Simulation summary

CdAs2 in I4122 / LDA (remark: without LO-TO splitting) / maximum zone-center phonon frequency (no LO-TO splitting): 258 1/cm